Simulation summary

model 2 of the SiO2/Si(001) interface, Si atom (bonded to 3 O at 1.62 to 1.64 Å and 1 Si at 2.53 Å; 1.2 Å from the defect's centre; 3.2 Å into the amorphous SiO2 from the interface) at an O vacancy (charge 0; 2.5 Å into the amorphous SiO2 from the interface) in a stack
functional: r2SCAN ΔSCF on HSE06 geometries
remark: atoms' shifts narrowly missed their lab check; one small model of the interface; the frozen core made Si's shifts 12% too large in test molecules
Si 2p core-level shift relative to the same atom in the defect-free structure: -0.69 eV